Computed values

Compound  Functional  Remark  Reaction energy relative to isolated adsorbed species, without coadsorbate interactions [eV]
dissociation of adsorbed Al(CH3)2Cl into adsorbed Al(CH3)2 and Cl on Rh(100)  r²SCAN+rVV10//rev-vdW-DF2  this method puts whole depositions too far uphill  -0.32